First-principles data

According to r2SCAN+rVV10//rev-vdW-DF2, an adlayer of (CH3)3CN on Mo(111) (1.55 nm² cell) (remark: not checked against measurements; the surface itself rearranges; a forced packing, past saturation) has a mean formation energy per adsorbate (5.2 per nm², against CH4(g), NH3(g) and H2(g)) of 3.11 eV.